Calculations on Zn2H4C(CO3)2 (space group Cm) (element: C) with r2SCAN, initial state alone yield an average C 1s binding energy in the initial-state approximation of 284.13 eV and a site-to-site spread (max − min) of C 1s binding energies in the initial-state approximation of 5.58 eV.